Computed values

[r²SCAN] BaSrZnP2 (space group Cmc2_1, No. 36): E_form = -1.1 eV atom⁻¹
[PBEsol] (11-20)-oriented Co3Al4 surface (space group R3m, No. 160), 5.4 Å thick layer: net magnetic moment μ = 0.5 μB/atom
[HISS] FeCo5Ga6 (space group Immm), (001) surface, 12.0 Å film (remark: doubtful: it includes the strain energy of another functional's geometry): surface formation energy = 2.1 J m⁻²
[HSE06] Ag3PSe4 (space group Pmn2_1, No. 31): calculated largest energy gap near the Fermi level = 1.411 eV, calculated energy of the lowest unoccupied state relative to the highest occupied state = 1.411 eV
[r²SCAN] Ca2FeN2 (space group C2/m), (001) surface, 16.9 Å film (remark: not the ground state): highest spin magnetic moment among all atomic sites = 2.106 μ_B
[PBEsol] Pt2Si (space group P31m, No. 157), Ca_{Pt} center (4-fold site), on 1 of 18 sublattice sites: substitution energy = 0.4 eV
[optB86b-vdW] TiTaCo2Al4 (space group Pmm2), neutral Ta vacancy, 32-atom cell: mean density of states in a window of roughly ±0.4 eV centred on EF = 0.571 states/eV per atom
[r²SCAN] (110)-oriented W2Pt3Pd surface (space group Pmm2, No. 25), 9.0 Å thick layer: mean density of states in a window of roughly ±0.2 eV centred on EF = 0.524 states/eV per atom